Computed values

* CrFeAs (space group F-43m): r2SCAN average Bader volume per Cr atom 12.0 Å³, average Bader volume per Fe atom 12.5 Å³, average Bader volume per As atom 21.0 Å³
* RbMnPaN3 (space group P21/m): r2SCAN shifted to the HSE06 gap calculated absorption edge offset above Eg 0.00 eV, lowest photon energy with direct absorption coefficient α_dir ≥ 10 μm⁻¹ 2.51 eV, direct-transition absorption coefficient α(589 nm) 0.00 per μm, maximum theoretical PV efficiency for a 0.5-micrometer-thick absorber (direct absorption only) 12.7 %
* Cs2Sc2TiSe6 (space group C2/m): HSE06 calculated Eg (direct) 1.72 eV, bandgap calculated with spin–orbit coupling (SOC) 1.27 eV, calculated minimum direct band gap with spin-orbit coupling 1.56 eV
* Cs2NpI2Br4 (space group I4/mmm): r2SCAN+rVV10 conduction-band effective mass 5.00 m_0
* WCr (space group Pm-3m): r2SCAN lightness (L*) 81, a* -1, b* (CIELAB color) -1, colour coordinate C* (CIELAB) 1
* C20H20N4 (space group P-1): r2SCAN r²SCAN bandgap excluding SOC 2.88 eV
* Sr3Pt4In7 (space group C2/m): r2SCAN E_form -0.76 eV atom⁻¹
* K3TeO3F3 (space group R3): r2SCAN bulk modulus 37 GPa